When an O atom (bonded to 1 Al at 1.71 Å and 2 Zn at 1.90 to 1.93 Å; 4.3 Å from the defect's centre; 0.1 Å into the amorphous Al2O3 from the interface) at an O vacancy with 2 N in place of 2 O beside it (charge 0; 1.3 Å into the amorphous Al2O3 from the interface) in a stack of non-crystalline Al2O3 layer over a non-crystalline InGaZn4O7 underlayer is calculated with PBEsol ΔSCF on HSE06 geometries (remark: atoms' shifts narrowly missed their lab check; one small model of the interface; includes a wider rearrangement of the stack; atoms move off their sites; includes this model's interface dipole), the ΔBE(O 1s) vs. the interior mean of defect-free amorphous InGaZn4O7 is -0.50 eV, the initial-state contribution to the O 1s core-level shift relative to the mean line position inside defect-free amorphous InGaZn4O7 is -1.25 eV and the O 1s binding energy shift arising from final-state effects, relative to the average line inside the amorphous InGaZn4O7 in the absence of the defect is 0.75 eV.

When Ge on Mo's site in 2H-MoS2 in P63/mmc (with the pure elements as reservoirs) is calculated with r²SCAN+rVV10 with HSE06 band edges (remark: not checked against measurements), the formation energy with the Fermi level at midgap is 4.99 eV and the preferred defect charge q with the electron chemical potential at mid-gap is -1 e.

When antipolar orthorhombic (Pbca) Hf0.5Zr0.5O2 with Y on 6.25% of the cation sites and compensating vacancies on 1.56% of the O sites (clamped to the polar phase's (001) plane at +2% biaxial strain, in its own lowest orientation, one quasi-random Hf15Zr15Y2O63 cell) is calculated with r²SCAN+rVV10, the mean qB(Y) is 2.24 e, the mean qB(Hf) is 2.73 e, the mean qB(Zr) is 2.69 e and the mean qB(O) is -1.36 e.

When C on Si's site in α-quartz SiO2 in P3221 is calculated with DFT-HSE06 (remark: a charge may not be stable), the ZPL (e⁻ capture at q = +1) is 6.94 eV, the lattice relaxation energy for electron capture by the +1 charge state is 2.94 eV, the mean phonon energy of the q → q − 1 electron-capture transition with q = +1 is 63 meV, the lower limit on the Huang–Rhys factor for electron capture by a center of charge +1 is 46.6, the classical barrier for nonradiative electron capture in the +1 charge state is 1.37 eV and the vertical emission energy for radiative electron capture by the +1 state is 4.01 eV.

When the 180° DW on (21-30) in wurtzite-type CuI (kinked IDB*, kink spacing 2½ cells, migrating by kink motion, -3% biaxial strain perpendicular to the polar axis) is calculated with DFT-PBEsol (remark: not checked against measurements; a lower form on the path isn't counted), the γDW is -32.8 mJ/m².

When the reaction B2H6 → H* + B2H5* (dissociative adsorption) on bare Cu(111) (0.88 nm² cell) is calculated with RPBE//r²SCAN+rVV10 (remark: r2SCAN+rVV10 missed its lab check on barriers), the surface reaction barrier from the adsorbed reactant, E_act is 0.58 eV, the transition-state energy relative to the separated reactants is 1.07 eV, the reverse barrier is 0.59 eV and the overall activation energy, largest rise from any state to a later one is 1.07 eV.

We ran DFT-r2SCAN on RhBi3 in No. 62 (structure optimized with r2SCAN, axes chosen so that c > a > b) (remark: without dispersion, so weakly bound layers or chains may lie too far apart) and found that its areal ballistic conductance for transport normal to the (001) plane is 0.287 ×10¹⁵ S/m², its areal ballistic conductance for transport normal to the (100) plane is 0.258 ×10¹⁵ S/m², its areal ballistic conductance for transport normal to the (010) plane is 0.424 ×10¹⁵ S/m², its areal ballistic conductance for transport normal to the (110) plane is 0.402 ×10¹⁵ S/m², its areal ballistic conductance for transport normal to the (101) plane is 0.280 ×10¹⁵ S/m² and its areal ballistic conductance for transport normal to the (011) plane is 0.408 ×10¹⁵ S/m².

We ran LAK on r²SCAN geometries on an O atom (bonded to 1 In, 1 Ga and 1 Zn; 3.26 Å from the defect) at interstitial H (charge -1; as H on metal; nearest metals Zn at 1.7 Å, In at 1.8 Å, Ga at 3.0 Å, Zn at 3.0 Å and Ga at 3.5 Å) in InGaZnO4 quenched into the amorphous state at 270 K ps⁻¹ (remark: such values missed their lab check; a learned potential made the glass; usually not the lowest form at this charge) and found that its oxygen-17 quadrupolar coupling C_Q is 5.28 MHz.

We ran rev-vdW-DF2 on BHCl(ads) on Rh(211) (remark: some starts fell apart, so it may be short-lived) and found that its Bader charge on the adsorbate (net) is -0.04 e, its work function shift on adsorption at 1 adsorbate per 1.07 nm² is -0.16 eV and its highest harmonic vibrational frequency of the adsorbate is 1729 cm⁻¹.

We ran optB88-vdW//rev-vdW-DF2 on the elementary reaction SiH2Cl2* → SiH2Cl* + Cl* on the Si-terminated (111) surface of C54-phase TiSi2 at a preadsorbed Br coverage of 8.8 nm⁻² (periodic surface cell of 1.36 square nanometres) (remark: not checked against measurements; the surface itself rearranges; the layer rearranges into a lower form than its reference; an adsorbed state may be short-lived; the layer has a lower arrangement that the search missed; the search may have missed a lower arrangement of the layer; may include a further rebuilding of the surface; the layer is metastable) and found that its reaction energy relative to isolated adsorbed species, without coadsorbate interactions is 0.48 eV.

We ran LAK on r²SCAN geometries on an O atom (neighbours Zn at 1.96 Å (which has 4 O), Zn at 2.23 Å (5 O), In at 2.24 Å (4 O), In at 2.28 Å (6 O); 2.89 Å from the defect) at an O vacancy holding one H (charge +1; as H on metal; the missing O was bonded to 2 In and 1 Ga; nearest metals In at 2.1 Å, In at 2.4 Å, Zn at 2.6 Å, Ga at 2.7 Å and Zn at 3.1 Å) in amorphous In-Ga-Zn oxide (In:Ga:Zn = 2:1:1) (remark: such values missed their lab check; a learned potential made the glass; the sign means little, as η is near 1) and found that its oxygen-17 quadrupolar coupling C_Q is -0.98 MHz and its asymmetry parameter of the nuclear quadrupole interaction is 0.99.

We ran DFT-r2SCAN on F at O's lattice site in an m-HfO2(010) stack between Pt(111) electrodes (interface 1, 2.4 Å from the electrode's outermost plane, site bonded to 2 Hf and 1 Pt, 9.4×10¹³ /cm²) (remark: one site in one model) and found that its Bader electron transfer from the defect to the electrode is 0.36, its F–Hf bond length, the shortest bond of the F atom is 2.11 Å and its Bader effective charge of the F atom (negative = electrons gained) is -0.80 e.

When a C atom (bonded to 2 O, and to Ru of the surface) of intact adsorbed CO2 on bare RuAl(110) (coverage 1.00 per nm²) is calculated with r²SCAN ΔSCF on r²SCAN+rVV10 geometries (remark: its lab check passed, but had no case like this), the C 1s BE (vs. EF, one-point calibration to experiment) is 286.98 eV.

We ran harmonic transition-state theory on rev-vdW-DF2 on the reaction Ni(acac)2* → Ni(CH3C(O)CC(CH3)O)(acac)* + H* on Al/Ni-terminated NiAl(110) precovered with 2.4 CH3 per nm² (1.64 nm² cell, acac: acetylacetonate) (remark: this method missed its lab check on clean surfaces' barriers; may be too fast, as any rise to the separated fragments isn't counted) and found that its 200 °C forward rate constant, log10(k/s⁻¹) is -6.8, its 300 °C forward rate constant, log10(k/s⁻¹) is -3.6 and its 400 °C forward rate constant, log10(k/s⁻¹) is -1.4.

When the 60 In atoms in amorphous InGaZnO_x (In/Ga/Zn molar ratio 10/1/1) (quenched sample no. 4, free of defects) is calculated with DFT-r2SCAN (remark: not checked against measurements; a learned potential made the glass), the rms deviation of per-atom initial-state In 1s shifts from their mean is 0.22 eV, the lowest initial-state In 1s core-level shift (CLS) with respect to the mean binding energy is -0.48 eV and the max. initial-state In 1s BE shift (vs. the mean of these In atoms) is 0.55 eV.

When the aqueous cleavage of the Ga-As bond of GaCl2(H2O)-AsH2 (a cluster model of GaAs) by HCl (3 further explicit waters, etchant at 1 mol/L, its parts already together, a path on which the metal first binds the new group) is calculated with r²SCAN-D4/SMD//B3LYP-D4 (remark: this method missed its lab check; in ωB97M-V/SMD it lies below a neighboring minimum, so is no barrier from that side; includes the metal's uptake of water; the metal may hold too few waters), the G_rel of the 3rd TS (Ga-As bond-breaking step, T = 25 °C, zero at isolated reactants) is 4.6 kJ mol⁻¹.

We ran DFT-r2SCAN on interstitial H atom at a coherent twin interface on the (112) plane of tungsten (W) in No. 229 and found that its Q_Bader(H), lowest-energy fault site is -0.49 e, its d_min(H–X) at the minimum-energy site in the fault, X = any neighbouring atom is 1.958 Å, its Bader charge on H in the bulk-like region far from the fault is -0.59 e, its H nearest-neighbour distance far from the fault plane is 1.834 Å and its defect relaxation volume away from the fault, in the bulk-like region is 2.7 Å³.

We ran DD-r²SCAN on Si on Zr's site in monoclinic ZrO2 in P21/c (in its lowest form at each charge) (remark: not checked against measurements) and found that its V_rel (q = +1, EF = VBM) is 9.9 Å³ and its relaxation volume at charge +1, Fermi level at the bottom of the conduction band is 10.2 Å³.

We ran r²SCAN+rVV10 on the reaction H* + H* → H2(g) (recombinative desorption) at neighbouring atoms of two dimers in one row (Ge-H and Ge-H) on H-covered Ge(001)-2×1, with one Sb atom as the first atom's partner in its dimer (no H on Sb, 2.56 nm² cell) and found that its TS distance between the two H atoms that become bonded is 0.91 Å, its TS bond length of the shorter of the two Ge–H bonds that are cleaved is 1.98 Å, its R(Ge-H) in the transition-state geometry, longer of the two bonds broken is 1.99 Å and its lower-bound estimate of the transition structure's imaginary frequency is 80 cm⁻¹.

We ran CCSD(T)//ωB97X-D3(BJ) on the electron-induced dipolar dissociation of gaseous PbCl2 into Cl⁻ and PbCl⁺ (remark: not checked against measurements) and found that its minimum energy thermochemically required for the reaction at 0 K is 7.25 eV.

We ran PBE0-D3(BJ)//ωB97X-D3(BJ) on the Rh(CO)(NO)⁻ + CO⁺ ion-pair channel of gas-phase Rh(CO)2(NO) under electron impact (remark: not checked against measurements) and found that its minimum energy thermochemically required for the reaction at 0 K is 13.99 eV.

We ran DD-r²SCAN on the Zn(Si) defect in β-silicon nitride (ground-state structure at each charge state q) (remark: not checked against measurements) and found that its V_rel (q = -1, EF = VBM) is 8.9 Å³ and its relaxation volume at charge -1, Fermi level at the bottom of the conduction band is 6.7 Å³.

When a free-standing 3.99 nm thick (110) film of CoAl in Pm-3m (20 atomic layers, 300 K, current along [001]) is calculated with RPBE on rescaled PBEsol geometries (remark: not checked against measurements), the Sharvin conductance per width GSh/W at a Fermi-level offset of -0.2 eV is 24.2 G₀/nm, the Sharvin conductance per width GSh/W at a Fermi-level offset of -0.1 eV is 24.1 G₀/nm, the Sharvin conductance per width GSh/W at a Fermi-level offset of +0.1 eV is 31.3 G₀/nm and the Sharvin conductance per width GSh/W at a Fermi-level offset of +0.2 eV is 41.6 G₀/nm.

When the gas-phase dissociation Ge(allyl)Cl3⁺ → Ge(allyl)Cl2⁺ + Cl is calculated with ωB97M-V//ωB97X-D3(BJ) (remark: not checked against measurements), the D(0 K) is 2.21 eV.